Computed values

Q: What does r2SCAN meta-GGA give for Zn2Cu5Ni5 (C2/m)?
A: The ε″ (interband, 0.5 eV) is 75, the ε″ (interband, 0.75 eV) is 52, the ε″ (interband, 1 eV) is 40, the ε″ (interband, 1.25 eV) is 32, the ε″ (interband, 1.5 eV) is 25 and the ε″ (interband, 2 eV) is 18.

Task: estimate the r2SCAN meta-GGA result for Sn2CuNiY (I-4m2).
Answer: ε″ (interband, 3 eV) 13 and ε″ (interband, 5 eV) 9.6